Computed values

According to AM05, C4 Ge1 Si14 Sn1 [Pm, monoclinic] has a DOS within ~0.4 eV of E_F of 0.086 states/eV per atom. At the r2SCAN+SOC level, substitutional iridium on the nickel site in L12 Ni₃Sn (x_Ir = 16.7%) shows a DOS within ~0.4 eV of E_F of 0.894 states/eV per atom. At the WC level, Co3 Ge1 Si2 [P3̄m1, trigonal] shows a DOS within ~0.4 eV of E_F of 0.705 states/eV per atom, a degree of spin polarisation around E_F of -36.49 % and a maximum atom-resolved spin moment of 0.560 μ_B. At the HSE06 hybrid DFT level, a neutral lanthanum antisite on the gallium site (site 3 of 3) in Au3 Ga4 La2 Zn1 [P4̄m2, tetragonal] (30-site supercell) shows a DOS within ~0.4 eV of E_F of 0.367 states/eV per atom. According to r2SCAN meta-GGA, C4 Hf1 Ti3 [Cmce, orthorhombic] has a DOS within ~0.4 eV of E_F of 0.226 states/eV per atom and a mixing enthalpy with respect to P63/mmc TiC and P63/mmc HfC of 31.26 meV atom⁻¹. At the GAM level, As1 C1 Nb1 Ti1 [P6₃mc, hexagonal] shows a DOS within ~0.4 eV of E_F of 0.332 states/eV per atom. According to MS-PBEl, Au2 La2 Ni3 Pd2 [Fmm2, orthorhombic] has a DOS within ~0.4 eV of E_F of 0.656 states/eV per atom. At the HISS level, Y7Rh3 [P63mc] shows a DOS within ~0.4 eV of E_F of 0.826 states/eV per atom. At the r2SCAN-L level, Ge2 Sn1 [Pmm2, orthorhombic] shows a DOS within ~0.4 eV of E_F of 0.073 states/eV per atom. According to optPBE-vdW, Cu5 Rh2 [P1̄, triclinic] has a DOS within ~0.4 eV of E_F of 0.963 states/eV per atom. According to r2SCAN meta-GGA, substitutional manganese on the titanium site in B2 TiRu (x_Mn = 6.25%) has a DOS within ~0.4 eV of E_F of 0.300 states/eV per atom, a degree of spin polarisation around E_F of 20.65 %, a total magnetic moment per cell of 4.485 μ_B and a maximum atom-resolved spin moment of 3.999 μ_B. According to r2SCAN+SOC, Ir4 Nb5 Rh1 [P4/mmm, tetragonal] has a DOS within ~0.4 eV of E_F of 0.810 states/eV per atom.